Calculated properties

thulium nickel silicide TmNi2Si2 (I4/mmm, No. 139) | DFT (r2SCAN) | σ_abs/V for a small spherical nanoparticle in water at λ = 400–700 nm: 22 μm²/μm³ | σ_abs/V for a small spherical nanoparticle in water at λ = 700–1350 nm: 6.6 μm²/μm³
intermetallic Pd12AgAl3 (P4/mmm, No. 123) | DFT (r2SCAN) | σ_abs/V for a small spherical nanoparticle in water at λ = 400–700 nm: 17 μm²/μm³ | σ_abs/V for a small spherical nanoparticle in water at λ = 700–1350 nm: 4.7 μm²/μm³
europium vanadium fluoride EuVF6 (R-3, No. 148) | r²SCAN+U | σ_abs/V for a small spherical nanoparticle in water at λ = 400–700 nm: 0.53 μm²/μm³ | σ_abs/V for a small spherical nanoparticle in water at λ = 700–1350 nm: 0.38 μm²/μm³
intermetallic NbCoRuGa (F-43m, No. 216) | DFT (r2SCAN) | σ_abs/V for a small spherical nanoparticle in water at λ = 400–700 nm: 5.8 μm²/μm³ | σ_abs/V for a small spherical nanoparticle in water at λ = 700–1350 nm: 3.0 μm²/μm³
intermetallic LaMg9Al2 (I4_1/amd, No. 141) | DFT (r2SCAN) | σ_abs/V for a small spherical nanoparticle in water at λ = 400–700 nm: 11 μm²/μm³ | σ_abs/V for a small spherical nanoparticle in water at λ = 700–1350 nm: 2.8 μm²/μm³
intermetallic CaAg3Zn (I4mm, No. 107) | DFT (r2SCAN) | σ_abs/V for a small spherical nanoparticle in water at λ = 400–700 nm: 32 μm²/μm³ | σ_abs/V for a small spherical nanoparticle in water at λ = 700–1350 nm: 2.9 μm²/μm³
intermetallic Fe5Co (P4/mmm, No. 123) | DFT (r2SCAN) | σ_abs/V for a small spherical nanoparticle in water at λ = 400–700 nm: 14 μm²/μm³ | σ_abs/V for a small spherical nanoparticle in water at λ = 700–1350 nm: 6.0 μm²/μm³
silver indium oxide AgIn5O8 (F-43m, No. 216) | DFT (r2SCAN) | σ_abs/V for a small spherical nanoparticle in water at λ = 400–700 nm: 1.7 μm²/μm³ | σ_abs/V for a small spherical nanoparticle in water at λ = 700–1350 nm: 1.9 μm²/μm³
LaRh2GeBi (P4/nmm, No. 129) | DFT (r2SCAN) | σ_abs/V for a small spherical nanoparticle in water at λ = 400–700 nm: 19 μm²/μm³ | σ_abs/V for a small spherical nanoparticle in water at λ = 700–1350 nm: 7.8 μm²/μm³
NiPdAuIn (F-43m) | DFT (r2SCAN) | σ_abs/V for a small spherical nanoparticle in water at λ = 400–700 nm: 23 μm²/μm³ | σ_abs/V for a small spherical nanoparticle in water at λ = 700–1350 nm: 6.6 μm²/μm³
intermetallic Zr2NiAl8 (P4/mmm, No. 123) | DFT (r2SCAN) | σ_abs/V for a small spherical nanoparticle in water at λ = 400–700 nm: 14 μm²/μm³ | σ_abs/V for a small spherical nanoparticle in water at λ = 700–1350 nm: 6.2 μm²/μm³
strontium palladium boride SrPd12B6 (R-3m, No. 166) | DFT (r2SCAN) | σ_abs/V for a small spherical nanoparticle in water at λ = 400–700 nm: 19 μm²/μm³ | σ_abs/V for a small spherical nanoparticle in water at λ = 700–1350 nm: 5.5 μm²/μm³
intermetallic Sc2IrGa5 (I4/mmm, No. 139) | DFT (r2SCAN) | σ_abs/V for a small spherical nanoparticle in water at λ = 400–700 nm: 13 μm²/μm³ | σ_abs/V for a small spherical nanoparticle in water at λ = 700–1350 nm: 4.9 μm²/μm³
Ag2Ga5 (C2/m) | DFT (r2SCAN) | σ_abs/V for a small spherical nanoparticle in water at λ = 400–700 nm: 7.2 μm²/μm³ | σ_abs/V for a small spherical nanoparticle in water at λ = 700–1350 nm: 1.9 μm²/μm³
barium platinum silicide BaPtSi (P2_13, No. 198) | DFT (r2SCAN) | σ_abs/V for a small spherical nanoparticle in water at λ = 400–700 nm: 16 μm²/μm³ | σ_abs/V for a small spherical nanoparticle in water at λ = 700–1350 nm: 5.7 μm²/μm³
intermetallic LaMgIn6 (P4/mmm, No. 123) | DFT (r2SCAN) | σ_abs/V for a small spherical nanoparticle in water at λ = 400–700 nm: 12 μm²/μm³ | σ_abs/V for a small spherical nanoparticle in water at λ = 700–1350 nm: 2.0 μm²/μm³
lanthanum bismuth antimonide La5BiSb4 (R-3m, No. 166) | r²SCAN+rVV10 | σ_abs/V for a small spherical nanoparticle in water at λ = 400–700 nm: 11 μm²/μm³ | σ_abs/V for a small spherical nanoparticle in water at λ = 700–1350 nm: 4.9 μm²/μm³
intermetallic Sr3Pd7Al2 (R-3m, No. 166) | DFT (r2SCAN) | σ_abs/V for a small spherical nanoparticle in water at λ = 400–700 nm: 23 μm²/μm³ | σ_abs/V for a small spherical nanoparticle in water at λ = 700–1350 nm: 5.9 μm²/μm³
YbEuSi4N7 (P6_3mc, No. 186) | DFT (r2SCAN) | σ_abs/V for a small spherical nanoparticle in water at λ = 400–700 nm: 1.1 μm²/μm³ | σ_abs/V for a small spherical nanoparticle in water at λ = 700–1350 nm: 0.21 μm²/μm³
Sc3YC2Se2 (P3m1, No. 156) | DFT (r2SCAN) | σ_abs/V for a small spherical nanoparticle in water at λ = 400–700 nm: 13 μm²/μm³ | σ_abs/V for a small spherical nanoparticle in water at λ = 700–1350 nm: 2.2 μm²/μm³
intermetallic Y3Au2Al4 (C2/m, No. 12) | DFT (r2SCAN) | σ_abs/V for a small spherical nanoparticle in water at λ = 400–700 nm: 19 μm²/μm³ | σ_abs/V for a small spherical nanoparticle in water at λ = 700–1350 nm: 4.9 μm²/μm³
Ca3Ni7Zn2 (R-3m) | DFT (r2SCAN) | σ_abs/V for a small spherical nanoparticle in water at λ = 400–700 nm: 23 μm²/μm³ | σ_abs/V for a small spherical nanoparticle in water at λ = 700–1350 nm: 4.8 μm²/μm³
niobium rhodium selenide Nb2RhSe6 (C2/m, No. 12) | r²SCAN+rVV10 | σ_abs/V for a small spherical nanoparticle in water at λ = 400–700 nm: 10 μm²/μm³ | σ_abs/V for a small spherical nanoparticle in water at λ = 700–1350 nm: 4.7 μm²/μm³
cobalt nickel silicide Co3NiSi4 (R3, No. 146) | DFT (r2SCAN) | σ_abs/V for a small spherical nanoparticle in water at λ = 400–700 nm: 11 μm²/μm³ | σ_abs/V for a small spherical nanoparticle in water at λ = 700–1350 nm: 4.6 μm²/μm³